Computed values

Crystal; Space group; System; Functional; Remark; Average DOS within approximately ±0.4 eV of the Fermi level [states/eV per atom]
Rh6In3B2Sn2; P-62m; neutral V(Rh), 26-atom supercell; MS-B86bl; -; 0.361
HfPt7; C2/m; neutral Hf vacancy, 32-atom cell; HSE03; -; 0.710
half-Heusler MgPdSb; -; Sn(Sb), Sn doping level: 5%; BLYP; -; 0.398
In7As5Sb2; C2/m; -; DFT (PBEsol); -; 0.516
ZrSe3; P21/m; Pt substituting for Zr, 12.5% Pt; rVV10; -; 0.163
InGa2Bi3; P2/m; -; r²SCAN-L; -; 0.499
hP12-WB2; P63/mmc; Pd substituting for W, 25% Pd; WC; -; 0.241
ScCu6Si2; P4/mmm; -; DFT-LDA; -; 0.342
La2IrNi4Sb3; P-4m2; -; GAM; -; 0.931
Sc3GeTe2; C2/c; Ni substituting for Ge, 1 in 6; r2SCAN meta-GGA; -; 0.385
Sr3BiS4; I4/mmm; -; r²SCAN+SOC; -; 0.140
P-Ti3AlC; -; Zr(Ti), on 1 of 24 sublattice sites; HSE06 hybrid DFT; -; 0.451
NiBiTe; P3m1; P(Bi), on 1 of 9 sublattice sites; rev-vdW-DF2; -; 0.524
HfTiTe4; P2/m; Lu(Hf), on 1 of 4 sublattice sites; optB88-vdW; -; 0.383
Sc4InS2; P21/m; Se(S), on 1 of 8 sublattice sites; r2SCAN meta-GGA; -; 0.609
InSnSb; P3m1; -; DFT (PBEsol); doubtful; 0.492